formula	symmetry	method	result
tetragonal strontium nickel tungstate	-	r²SCAN+U with the gap of HSE06, with independent particles	film extinction coefficient at 193 nm 1.55; 193 nm refractive index (RI) of the film 1.66
Ti5Bi4	I4/m	r2SCAN	V/N 24.0 Å^3/atom
Ti6C2O	P42/mnm, no. 136	r2SCAN	crystallographic density D_x 4.73 g/cm³; ΔE vs. competing phases 4 meV atom⁻¹; atomization energy per atom 6.31 eV atom⁻¹; D(E_F) 0.50 per eV per atom
LiV4O10	P1, no. 1	harmonic phonons (r²SCAN+U, with PBEsol+U's Born charges)	r2SCAN+U frequency of the lowest zone-center optical mode (imaginary reported as negative) 95 cm^-1; average vibrational frequency from r2SCAN with a Hubbard U correction 411 cm^-1; phonon zero-point energy E_ZP from r2SCAN with a Hubbard U correction 76.4 meV atom⁻¹; highest r2SCAN+U phonon frequency 1070 cm^-1; O mean force constant ⟨F⟩ from r2SCAN+U 262 N/m; average phonon frequency of O (r2SCAN+U) 439 cm^-1